With r²SCAN on r²SCAN+rVV10 geometries, we obtain for an O atom (in CH2O2; bonded to H and C; donating an H bond to O) of reacted HCOOH (turned into C2H5O2 (with CH3 from the slab, on Si)) on α-cristobalite SiO2(101) with 2.4 OSiMe3 and 2.4 OH per nm² (coverage 0.61 per nm²) (remark: one of several forms of this termination; other products may be lower) a ground-state Bader charge of O of -1.19 e, a final-state Bader charge of O, including the core-hole charge of -0.72 e and a number of electrons gained by the adsorbate on core-hole formation from Bader analysis, which overestimates the charge transfer of 0.31.